Simulation summary

gas-phase reaction Zr(OtBu)4 + NH3 → Zr(NH2)(OtBu)3 + tBuOH by transition-state theory on r2SCAN-D4//PBE0-D3(BJ) (remark: not checked against measurements; the saddle lies below the separated products; the barrier from the reactants' complex may be much higher) => log10 of the pseudo-first-order rate constant in s⁻¹ at 100 Pa of co-reactant and 300 °C -2.7, log10 of the pseudo-first-order rate constant in s⁻¹ at 100 Pa of co-reactant and 400 °C -2.3
pristine (1̄11) facet of m-HfO₂, surface Hf atom (bonded to 6 O, and to F of the adsorbate; 1.1 Å below the adsorbate-free surface's top heavy atom; one of 3 alike) beside reacted TaF5 (split into F4Ta (on Hf and O) and F (on Hf)), coverage 0.76 × 10¹⁴ cm⁻² by HSE06 ΔSCF on r2SCAN+rVV10 geometries (remark: its lab check passed, but had no case like this; other products may be lower; less sure for a transition metal in a compound) => Hf 4f7/2 CLS relative to the substrate component 0.08 eV
interstitial O near the interface of SiO2 on 4H-SiC(1-100), 0.1 Å into the amorphous SiO2 from interface 2, bonded to 3 Si at charge +2, bonded to 2 Si at charge -2 by HSE06 (remark: one site in one model; shallow levels aren't counted; includes a wider rearrangement of the stack; its rebonding leaves an atom further out short of a bond; the defect moves or rebonds away from this site; its depth differs with its charge) => thermodynamically stable charge state with EF at the 4H-SiC valence band maximum 2 e, q at EF = E_CBM (4H-SiC) -2 e
sphalerite zinc monoselenide, Se_Zn center, charge state 0 by r2SCAN => average partial charge from Bader analysis of 3 zinc atoms 4.7 Å away from the defect center 0.79 e